DFT results

scalar-relativistic CCSD(T) run on pair of neutral N and Pt atoms in vacuum, head-on impact, CM-frame energies, lowest electronic state obtained (remark: not checked against measurements; lacks spin-orbit coupling, which matters here) finished: closest-approach distance at 1 eV = 1.361 Å, closest-approach distance at 3 eV = 1.316 Å, closest-approach distance at 10 eV = 1.214 Å, closest-approach distance at 30 eV = 1.064 Å, closest-approach distance at 100 eV = 0.861 Å
LAK on r²SCAN geometries run on non-crystalline InGaZnO4, O atom (bonded to 1 In, 1 Ga and 1 Zn; 2.74 Å from the defect) at an O vacancy holding one H (charge -1; as H on metal; the missing O was bonded to 1 In, 1 Ga and 1 Zn; nearest metals In at 1.9 Å, Ga at 2.1 Å, Zn at 2.1 Å, Ga at 2.8 Å and Ga at 3.2 Å) (remark: such values missed their lab check; a learned potential made the glass; it may ionize in a larger cell; metals trap two of the electrons, and in HSE06 such forms are almost never as stable as charge +1) finished: electric quadrupole coupling constant C_Q of the O-17 nucleus = 4.13 MHz
ωB97M-V//ωB97X-D3(BJ) run on the gas-phase ion-pair formation e⁻ + NbCl5(CO) → NbCl5⁻ + CO⁺ + e⁻ (remark: not checked against measurements) finished: reaction threshold energy from thermochemistry at 0 K = 11.10 eV
DD-PBE0 on HSE06 geometries run on monoclinic ZrO2, C_O, charge -1, spin 1/2, on the O site with 4 Zr at a mean 2.21 Å, about C1 symmetry, nucleus: Zr with 6 O at 2.05 to 2.31 Å and 1 C at 2.28 Å, 2.28 Å from the atom with the most spin (remark: this charge is never the stable one; the isotropic part is numerically unsure by about 3 MHz; the isotropic part lacks core polarization) finished: a_iso(⁹¹Zr) = -82.0 MHz
ωB97M-V//PBE0-D3(BJ) run on gas-phase reaction SiCl3N(C(CH3)(NCH(CH3)2))(CH(CH3)2) → SiCl3NHCH(CH3)2 + CH3CH(CH3)NCCH2 (remark: not checked against measurements) finished: reaction enthalpy at 298 K = 140.0 kJ/mol
B3LYP-D4/C-PCM with no outer waters run on aqueous [Sr(C6H5O7)(H2O)5]⁻, dodecahedral, singlet, ligand bound by 1 alcohol OH and 2 carboxyl O, protonated at coordinated alcohol O; ligand, in any protonation state: citrate finished: distance from the most positive H to its bonded O atom = 0.969 Å, zero-point vibrational energy = 608.1 kJ/mol, number of atoms directly bonded to the strontium atom = 8
ωB97X-D3(BJ) run on gas-phase protolysis Ir(C2H4)2Cp + HCl → Ir(C2H4)2Cl + CpH finished: Ir–Cl internuclear separation for the new bond in the first-listed product = 2.28 Å, Mayer bond order (MBO) of the newly formed Ir–Cl bond in the first product = 0.83, Hirshfeld stockholder charge on the first product's iridium atom = 0.27 e, d(H–C) of the new bond in the second product = 1.11 Å, H-C Mayer BO (bond formed, product 2) = 0.92
r²SCAN-D4/SMD//B3LYP-D4 run on aqueous PO(OH)2-OPO(OH)2 + H2O reaction (P–O cleavage, cluster model of phosphosilicate glass), 3 further explicit waters, in pure water, an alternative to the lowest path found, dissociative path (remark: this method missed its lab check; rough, as a constrained structure stands in for a saddle) finished: Gibbs free energy barrier at 25 °C (largest rise from the reactants or any preceding minimum) = 118.8 kJ/mol
r²SCAN+rVV10 run on SiOₓ glass (x = 1.75, simulated as Si40O70), reaction Si-O + NH3 → Si-NH2 + H-O of one molecule with one Si-O bond, at one 1.63 Å bond picked as typical, with the attacked Si bonded to 3 O and 1 Si, and the leaving O to 2 Si at an angle of 144° to the bond, at the transition state (remark: the glass is a bond-switching model) finished: imaginary frequency (rest of the glass fixed) = 325 cm⁻¹, distance of the departing oxygen atom from the attacked silicon atom = 2.05 Å, d(Si–N) between the attacked atom and the N from the molecule = 1.85 Å, separation of the migrating hydrogen from the molecule-derived nitrogen = 1.65 Å, internuclear distance r from the migrating H to the leaving-group O = 1.04 Å
PBEsol ΔSCF on r²SCAN+rVV10 geometries run on α-cristobalite SiO2 (101) with silanol number αOH = 4.9 nm⁻² (single silanols), Hf atom (in C8H13HfO; bonded to O and 6 C, and to O of the surface) of the adsorbed product of the step O-H* + Hf(MeCp)2Me(OMe) → O-Hf(MeCp)Me(OMe)* + MeCpH, 0.61 nm⁻² coverage (remark: not checked against measurements; the product may have lower forms; less sure for a transition metal in a compound) finished: core-level Hf 4f7/2 binding-energy shift (relative to Hf bonded to O and 11 C in gaseous Hf(MeCp)2Me(OMe)) = 0.65 eV
rev-vdW-DF2 run on Cu(100) slab with a single Ag-for-Cu substitution at 1.8 Å depth (remark: this method missed its lab check on pure metals) finished: Ag_Cu defect formation energy with chemical potentials from solid Ag and solid Cu = 0.45 eV, E_segr from a like site at 5.4 Å depth to this site (negative if exothermic) = 0.04 eV
HSE run on 4H-SiC [P63mc], interstitial O, 4H polytype, charge -1, spin 1/2, about Cs symmetry, nucleus: Si with 4 C at 1.87 to 1.89 Å, 2.73 Å from the atom with the most spin, mean of 2 alike (remark: this charge is never the stable one; probably depends on the cell's size; rough, as it's sensitive to the k-mesh; the isotropic part lacks core polarization) finished: ²⁹Si a_iso = -18.6 MHz, anisotropic part b of the silicon-29 hyperfine interaction (where A∥ = a + 2b) = -1.76 MHz
RPBE//r²SCAN+rVV10 run on fluorinated rutile SnO2(110) (9.3 F/nm²), reaction Sn(acac)3* + F* + Sn(acac)2(g) → Sn(acac)4* + SnF(acac)(g) at a top Sn atom (originally bonded to 5 O and 1 F), surface unit cell of 1.29 nm² (remark: not checked against measurements; a state may be metastable; crowded by its periodic images; sensitive to the slab's thickness) finished: energy of reaction for ligand uptake = -0.51 eV
HSE06-D3(BJ)//r²SCAN+rVV10 run on bare MgO(100), etch step *Mg + *OH + HCl(g) → *Mg-Cl + H2O(g) (HCl turning OH into H2O; once the site has reacted with 1 HCl), 1.41 nm² cell (remark: not checked against measurements; the product is barely a minimum) finished: reaction energy from separated reactants to adsorbed products = 0.25 eV, energy required to desorb the volatile reaction product = 0.17 eV
DD-r²SCAN run on β-Ga2O3 [C2/m], Cu on Ga's site, in its lowest form at each charge (remark: the supercell may bias an open shell's anisotropy; not checked against measurements) finished: gradient of formation energy against tensile biaxial strain, (001) plane, charge -1, p-type limit (EF at VBM) = -65 meV/%, strain derivative of the defect formation energy under uniaxial tension along [100], charge state -1, Fermi level at the VBM = 10 meV/%
LDA run on Hf0.5Zr0.5O2 (polar orthorhombic, No. 29) doped with Ca and Nb on 6.25% and 12.5% of the cation sites respectively, no applied stress, one SQS realization with cell contents Hf13Zr13Nb4Ca2O64 (remark: not checked against measurements) finished: a-axis length = 5.200 Å, cell length b = 4.990 Å, c-axis lattice parameter = 5.020 Å
HSE run on polar orthorhombic (Pca21) Hf0.5Zr0.5O2 with Si on 3.12% of the cation sites, stress-free, one quasi-random Zr16Hf15SiO64 cell (remark: not checked against measurements) finished: one third of the trace of the optical dielectric tensor = 4.53
HSE06-D3(BJ)//r²SCAN+rVV10 run on amorphous Si3N4, surface groups: 4.3 NH2/nm² + 4.3 NH/nm², reaction HexSH → C6H13S* + H* (by S-H scission, opening one of the surface's Si-N bonds; HexSH = hexanethiol), 1.16 nm² surface unit cell (remark: not checked against measurements; its edge-sharing tetrahedra may be unusually reactive; one patch of a glass that a learned potential made; the slab has a lower form) finished: reaction energy before product desorption, relative to the separated reactants = -1.00 eV
LAK on r²SCAN geometries run on non-crystalline In-Ga oxide of metal composition In:Ga = 3:1, In atom (bonded to 6 O at 2.10 to 2.30 Å), melt-quench model no. 4, without defects (remark: such values missed their lab check, which had only other elements; a learned potential made the glass; the sign means little, as η is near 1) finished: C_Q(¹¹⁵In) = 199 MHz
r²SCAN-D4/SMD//B3LYP-D4 with no outer waters run on formation of [Fe(C4H5NO4)(H2O)3]⁺ from [Fe(H2O)6]³⁺ and C4H5NO4²⁻ in aqueous solution with release of 3 H2O, ligand, in any protonation state: L-aspartate (remark: the same calculation in ωB97M-V/SMD missed its lab check; the method's mean absolute error on like measurements is 8.8 log units) finished: base-10 logarithm of the binding constant K at 25 °C = 36.9
GGA-PBEsol run on tetragonal (P42/nmc) Hf0.5Zr0.5O2 with S on 6.25% of the anion sites, no applied stress, one SQS realization with cell contents Hf16Zr16O60S4 (remark: not checked against measurements; the tetragonal cell is distorted, and is tetragonal only on average) finished: one third of the trace of the optical dielectric tensor = 5.73
ωB97X-D3(BJ) run on gaseous SiH2=NH⁺, doublet, cation of: silanimine finished: r(Si–H) = 1.466 Å, Si–N separation = 1.615 Å, r(N–H) = 1.012 Å
r²SCAN with semicore states run on amorphous oxide with a metal composition of In:Ga:Zn = 1:1:2, Zn atom (bonded to 5 O at 1.94 to 2.18 Å), melt-quench model no. 4, without defects (remark: such values missed their lab check; a learned potential made the glass) finished: C_Q (e²qQ/h) of ⁶⁷Zn = -12.7 MHz
r²SCAN+rVV10 run on one CO molecule on free-standing monolayer h-BN with a triangular nine-atom hole (six B and three N) whose 9 rim atoms each carry one H, in its physisorption well on the way out finished: COM distance from the sheet midplane = 3.19 Å, lateral dist. from CoM to defect center = 4.54 Å, angle between the line from the molecule's O to its C and the normal that points away from the sheet = 102 degrees, Bader net charge Q_mol on the molecule = -0.01 e, smallest separation between carbon in the molecule and boron in the sheet = 3.14 Å, smallest separation between carbon in the molecule and nitrogen in the sheet = 3.30 Å